{"compound": "non-crystalline In–Ga–Zn oxide with [In]:[Ga]:[Zn] = 2:1:2", "system": "O atom (neighbours Ga at 1.87 Å (which has 4 O), Zn at 2.10 Å (4 O), In at 2.26 Å (5 O), In at 2.30 Å (4 O); 2.08 Å from the defect) at an O vacancy (charge +1; the missing O was bonded to 2 In and 1 Ga; nearest metals In at 1.7 Å, In at 2.1 Å, Ga at 2.1 Å, Ga at 3.2 Å and Zn at 3.4 Å)", "method": "DFT-r2SCAN", "remark": "not checked against measurements; a learned potential made the glass; it may ionize in a larger cell; this form is never the stable one in HSE06", "oxygen-17 isotropic hyperfine coupling (HFC) [MHz]": -67.7, "¹⁷O HFC tensor principal value of least magnitude [MHz]": -56.7, "¹⁷O HFC tensor principal value of intermediate magnitude [MHz]": -57.0, "¹⁷O hyperfine coupling A_zz (largest-magnitude principal value) [MHz]": -89.4}
{"compound": "CH3I adsorbed on Ru/Si-terminated CsCl-type RuSi(110)", "method": "rev-vdW-DF2", "shortest I-Ru distance (adsorbate I, surface Ru) [Å]": 2.73, "carbon–hydrogen bond length in the adsorbate [Å]": 1.09, "carbon–iodine bond length in the adsorbate [Å]": 2.17}
{"compound": "splitting of the silicon model compound Si(SiH3)3-SiH3 at the Si-Si bond by HF in water", "system": "3 extra explicit H2O, [etchant] = 1 M, associative pathway", "method": "ωB97M-V/SMD//B3LYP-D4", "remark": "this method missed its lab check", "Gibbs free energy barrier at 25 °C (largest rise from the reactants or any preceding minimum) [kJ/mol]": 142.1, "log10(k_Eyring/s⁻¹) per bond at 25 °C with 1 mol/L etchant": -12.1, "log k_2 (Eyring, per bond, k_2 in M⁻¹ s⁻¹, 25 °C, infinite dilution)": -12.1}
{"compound": "4H-SiC", "system": "Ag interstitial defect, μ_tot(q = +2) = 1 μB, μ_tot(q = +1) = 0 μB, q = +1 in a metastable atomic configuration", "method": "DFT-r2SCAN", "remark": "such values missed their lab check", "structural relaxation energy of the q = +2 state from the atomic positions of the q = +1 state [eV]": 0.26, "HR factor, q = +2, starting at the q = +1 geometry": 4.0, "ħω_eff, charge state q = +2, along the +2/+1 configuration coordinate [meV]": 54, "structural relaxation energy of the q = +1 state from the atomic positions of the q = +2 state [eV]": 0.27, "HR factor, q = +1, starting at the q = +2 geometry": 4.0, "ħω_eff, charge state q = +1, along the +2/+1 configuration coordinate [meV]": 55}
{"compound": "amorphous Al2O3 with 7.2 OH per nm²", "system": "reaction [C6H6N]* + MoCl5 → Cl* + [C6H6N]MoCl4 at a full inhibitor layer of aniline (bound by aniline + OH* → C6H6N* + H2O; 4.5 per nm²), less one molecule per cell,, 1.11 nm² cell, gas at 10 Pa", "method": "transition-state theory on rev-vdW-DF2//r2SCAN+rVV10", "remark": "not checked against measurements; from a constrained structure, not a true saddle; one patch of a glass that a learned potential made; the slab has a lower form; with estimated vibrations", "log₁₀ of the net reaction rate per surface site (s⁻¹) at 250 °C, side reactions ignored": -2.6, "log₁₀ of the net reaction rate per surface site (s⁻¹) at 400 °C, side reactions ignored": -2.6, "log₁₀ of the net reaction rate per surface site (s⁻¹) at 550 °C, side reactions ignored": -2.5}
{"compound": "H-terminated Ge(100)-(2×1), one H per surface dimer atom", "system": "reaction Ge-H* + Ge2H6 → Ge-GeH3* + GeH4, 1.28 nm² surface unit cell", "method": "r2SCAN+rVV10", "d_TS(H–Ge) of the bond formed in the reaction [Å]": 1.68, "Ge-Ge separation at the saddle point (bond formed in the reaction) [Å]": 3.74, "Ge–H separation at the saddle point for the bond that breaks [Å]": 2.07, "Ge-Ge separation in the transition state, bond broken in the reaction [Å]": 2.95, "lower bound for the imaginary normal-mode frequency of the first-order saddle point [cm⁻¹]": 399}
{"compound": "supported Ta_4 cluster on bare WC(0001), W-terminated", "system": "most favorable adsorption geometry found, cluster unreacted with the surface", "method": "DFT-PBEsol", "remark": "the same calculation in r2SCAN+rVV10 missed its lab check", "binding energy per atom relative to isolated adatoms (positive = bound) [eV]": 0.80, "single-atom removal energy, referenced to an isolated adatom on the surface [eV]": 1.15, "formation energy per atom relative to the bulk metal [eV]": 0.98, "average energy per atom needed to remove all atoms of the cluster from the surface to vacuum as free atoms [eV]": 7.96, "splitting energy into 2-atom + 2-atom adsorbed clusters [eV]": 1.68}
{"compound": "an O vacancy near the interface of SiO2 on Si0.75Ge0.25(001) strained to Si", "system": "2.0 Å into the amorphous SiO2 from interface 1, total charge 0, reaction: Si-Si + H2O → Si-OH + H-Si", "method": "RPBE", "remark": "one path at one site in one model; not checked against measurements", "energy of the reaction-path starting point relative to the neutral site and H2O at infinite separation [eV]": 0.59, "E_TS relative to neutral site + H2O(g) [eV]": 1.72, "relative energy of the final state (zero: separated neutral site and H2O gas molecule) [eV]": -0.14}